Simulation summary

DFT-r2SCAN predicts that Ca3P2O8 [Cmce] has a calculated electronic band gap of 4.39 eV.